Calculations on the adsorbed product of the step N-H* + HfI4 → N-HfI3* + HI on β-Si3N4(0001) with 6.0 NH2 and 6.0 NH per nm² (coverage 0.67 per nm²) with r2SCAN on r2SCAN+rVV10 geometries (remark: the product may have lower forms) yield a vacuum-level shift upon adsorption (vs. the adsorbate-free surface) of 2.09 eV.
With r2SCAN on r2SCAN+rVV10 geometries, we obtain for reacted acetic acid (turned into C3H7O2 (with CH3 from the slab, on Si)) on amorphous SiO₂ with 4.1 Si-CH₃ groups/nm² (coverage 0.69 × 10¹⁴ cm⁻²) (remark: one small patch, and a learned potential made the glass; other products may be lower) a vacuum-level shift upon adsorption (vs. the adsorbate-free surface) of 0.23 eV.
Calculations on reacted MoOCl4 (split into Cl3MoO (on O) and Cl (on Hf)) on HfO₂ (amorphous, 6.7 surface OH per nm²) (coverage 0.84 × 10¹⁴ cm⁻²) with r2SCAN on r2SCAN+rVV10 geometries (remark: one small patch, and a learned potential made the glass; other products may be lower) yield a vacuum-level shift upon adsorption (vs. the adsorbate-free surface) of 1.51 eV.
With r2SCAN on r2SCAN+rVV10 geometries, we obtain for intact adsorbed ClF3 on Al₂O₃ (amorphous, 7.2 surface OH per nm²) (coverage 0.90 × 10¹⁴ cm⁻²) (remark: one small patch, and a learned potential made the glass; the surface is metastable, as it has a lower form; at best metastable, as a reacted form is lower) a vacuum-level shift upon adsorption (vs. the adsorbate-free surface) of -0.17 eV.